Calculated properties

r²SCAN+rVV10 run on antipolar orthorhombic (Pbca) Hf0.5Zr0.5O2 with La on 12.5% of the cation sites and compensating vacancies on 3.12% of the O sites, clamped to the polar phase's (001) plane at +2% biaxial strain, in its own lowest orientation, one quasi-random Hf14Zr14La4O62 cell finished: mean Bader net atomic charge on lanthanum = 2.16 e, mean Bader net atomic charge on hafnium = 2.72 e, mean Bader net atomic charge on zirconium = 2.67 e, mean Bader net atomic charge on oxygen = -1.36 e